According to HSE06, O on N's site next to a vacancy of Si in Si2N2O (Cmc21) (charge 0, spin 1/2, about C1 symmetry, nucleus: O with 2 Si at 1.62 to 1.64 Å, 2.73 Å from the atom with the most spin) has a principal ¹⁷O hyperfine value (smallest in size) of -12.2 MHz, a principal ¹⁷O hyperfine value (middle in size) of -12.4 MHz, a principal ¹⁷O hyperfine value (largest in size) of -19.6 MHz and a core-polarization part of the isotropic ¹⁷O hyperfine coupling of 1.49 MHz.